Calculated properties

| compound | symmetry | system | method | remark | result |
|---|---|---|---|---|---|
| surface-bound Ni(CH3C(O)CHC(CH2)O) on nickel (111) | - | - | optB88-vdW//rev-vdW-DF2 | the same calculation in rev-vdW-DF2 missed its lab check | formation energy w.r.t. Ni(s) + CH4(g) + H2O(g) + H2(g) 5.07 eV |
| diamond cubic Si | Fd-3m | N on Si's site next to Zn on Si's site, in its lowest form at each charge | DFT-HSE06 | - | E(-1/0) - E_VBM 0.26 eV; pressure coefficient of the (0/-1) transition level relative to the valence band maximum 15 meV/GPa; linear pressure coefficient of E_CBM − ε(0/-1) -33 meV/GPa |
| ML NbOCl2 (structure type: NbOI2) | - | at +2% strain along the halogen-bridged axis with the other axis held, relaxed from a polar start | r2SCAN+rVV10 | this method missed its lab check | polar displacement of the metals along the metal-oxygen chain axis 0.116 Å |
| the gas-phase dissociative ionization e⁻ + TiCl3(OEt) → TiCl2(OEt) + Cl⁺ + 2 e⁻ | - | - | r2SCAN-D4//ωB97X-D3(BJ) | not checked against measurements | thermochemical threshold E_th(0 K) 17.33 eV |